Calculated properties

[an independent-particle absorption spectrum (r2SCAN, shifted to G0W0's gap)] Mg4CdTe5 (I-4): calculated height of the onset of absorption above the band gap = 0.02 eV, birefringence at 589 nm = 0.000, refractive index at 589 nm = 2.35
[an independent-particle absorption spectrum (r2SCAN, shifted to HSE06's gap)] BaCd2P2 (P-3m1): calculated height of the onset of absorption above the band gap = 0.06 eV
[an independent-particle absorption spectrum (r2SCAN, shifted to HSE06's gap)] Sr2PbO4 (#64), gap: HSE06, wavelength: 589, thickness: 500: calculated height of the onset of absorption above the band gap = 0.51 eV, refractive index at 589 nm = 2.09, birefringence at 589 nm = 0.048
[an independent-particle absorption spectrum (r2SCAN, shifted to HSE06's gap)] LaSc(BO3)2 (R-3): calculated height of the onset of absorption above the band gap = 0.01 eV, birefringence at 589 nm = 0.059, refractive index at 589 nm = 1.82
[an independent-particle absorption spectrum (r2SCAN+rVV10, shifted to HSE06's gap)] CuGeAsS (#29): calculated height of the onset of absorption above the band gap = 0.31 eV, birefringence at 589 nm = 0.552, refractive index at 589 nm = 4.38
[an independent-particle absorption spectrum (r2SCAN, shifted to HSE06's gap)] La2Hf2O5S2 (I4/mmm): calculated height of the onset of absorption above the band gap = 0.70 eV, birefringence at 589 nm = 0.022, refractive index at 589 nm = 2.25
[an independent-particle absorption spectrum (r2SCAN, shifted to HSE06's gap)] Y3VO6 (#73): calculated height of the onset of absorption above the band gap = 0.22 eV, birefringence at 589 nm = 0.012, refractive index at 589 nm = 1.94
[an independent-particle absorption spectrum (r2SCAN, shifted to HSE06's gap)] Ta3O7F (#35), gap: HSE06, wavelength: 450, thickness: 500: calculated height of the onset of absorption above the band gap = 0.78 eV, refractive index at 450 nm = 2.24, birefringence at 450 nm = 0.405
[an independent-particle absorption spectrum (r2SCAN, shifted to HSE06's gap)] Ba2ZnWO6 (Fm-3m): calculated height of the onset of absorption above the band gap = 0.26 eV, birefringence at 589 nm = 0.000, refractive index at 589 nm = 2.18
[an independent-particle absorption spectrum (r2SCAN, shifted to HSE06's gap)] PbTi2O6 (#60): calculated height of the onset of absorption above the band gap = 0.19 eV, birefringence at 589 nm = 0.129, refractive index at 589 nm = 2.50
[an independent-particle absorption spectrum (r2SCAN+U, shifted to HSE06's gap)] BaSrFe4O8 (P-31m), gap: HSE06, wavelength: 589, thickness: 200: calculated height of the onset of absorption above the band gap = 0.01 eV, refractive index at 589 nm = 2.01, birefringence at 589 nm = 0.031
[an independent-particle absorption spectrum (r2SCAN, shifted to r2SCAN+rVV10's gap)] Sr5Sn2P6 (#55): calculated height of the onset of absorption above the band gap = 0.33 eV
[an independent-particle absorption spectrum (r2SCAN, shifted to HSE06's gap)] La2Sn2O7 (#14), gap: HSE06, wavelength: 589, thickness: 500: calculated height of the onset of absorption above the band gap = 0.23 eV, refractive index at 589 nm = 2.00, birefringence at 589 nm = 0.043
[an independent-particle absorption spectrum (r2SCAN, shifted to HSE06's gap)] AgNpSe2 (#14): calculated height of the onset of absorption above the band gap = 0.38 eV, birefringence at 589 nm = 0.414, refractive index at 589 nm = 3.66
[an independent-particle absorption spectrum (r2SCAN, shifted to G0W0's gap)] CdAlSbS (#160): calculated height of the onset of absorption above the band gap = 0.98 eV, birefringence at 589 nm = 0.067, refractive index at 589 nm = 2.90
[an independent-particle absorption spectrum (r2SCAN+rVV10, shifted to HSE06's gap)] InGaSe3 (#169): calculated height of the onset of absorption above the band gap = 0.11 eV, birefringence at 589 nm = 0.082, refractive index at 589 nm = 2.88
[an independent-particle absorption spectrum (r2SCAN, shifted to HSE06's gap)] LuAsO4 (I41/amd), gap: HSE06, wavelength: 355, thickness: 500: calculated height of the onset of absorption above the band gap = 0.26 eV, refractive index at 355 nm = 1.88, birefringence at 355 nm = 0.103
[an independent-particle absorption spectrum (r2SCAN+U, shifted to HSE06's gap)] MnPdTeO6 (#163), gap: HSE06, wavelength: 589, thickness: 200: calculated height of the onset of absorption above the band gap = 0.03 eV, refractive index at 589 nm = 2.79, birefringence at 589 nm = 0.310
[an independent-particle absorption spectrum (r2SCAN, shifted to HSE06's gap)] TaO(PO4) (#62): calculated height of the onset of absorption above the band gap = 0.04 eV, birefringence at 589 nm = 0.059, refractive index at 589 nm = 1.83
[an independent-particle absorption spectrum (r2SCAN, shifted to HSE06's gap)] ScGaO3 (C2/m): calculated height of the onset of absorption above the band gap = 0.06 eV, birefringence at 589 nm = 0.069, refractive index at 589 nm = 1.92
[an independent-particle absorption spectrum (r2SCAN, shifted to HSE06's gap)] orthorhombic Ba2SiO4, gap: HSE06, wavelength: 589, thickness: 500: calculated height of the onset of absorption above the band gap = 0.28 eV, refractive index at 589 nm = 1.82, birefringence at 589 nm = 0.025; vs observed: refractive index 1.81 (at 589 nm, least principal value)
[an independent-particle absorption spectrum (r2SCAN, shifted to HSE06's gap)] dolomite-type MgSn(BO3)2: calculated height of the onset of absorption above the band gap = 0.12 eV, birefringence at 589 nm = 0.083, refractive index at 589 nm = 1.76
[an independent-particle absorption spectrum (r2SCAN, shifted to HSE06's gap)] gahnite (ZnAl2O4), gap: HSE06, wavelength: 589, thickness: 500: calculated height of the onset of absorption above the band gap = 0.01 eV, refractive index at 589 nm = 1.75, birefringence at 589 nm = 0.000; vs observed: refractive index 1.78 (single crystal, at 589 nm, 298 K)
[an independent-particle absorption spectrum (r2SCAN, shifted to HSE06's gap)] CdGa4Sb4Se (#160): calculated height of the onset of absorption above the band gap = 0.23 eV, birefringence at 589 nm = 0.256, refractive index at 589 nm = 4.28